Simulation summary

When a neutral Co vacancy defect ($\mathrm{v_{Co}}$) (next to 6 Al, 6 Co and 2 Nb) in NbCo$_6$Al$_5$ (Cmmm) (36-atom supercell) is calculated with r²SCAN, the electronic density of states near the Fermi level (within about 0.4 eV) is 0.416 states/eV per atom, the electron spin polarization in an energy window around E$_F$ is 34.91 %, the total magnetic moment per cell is 6.52 μB and the maximum local spin moment is 0.744 μB.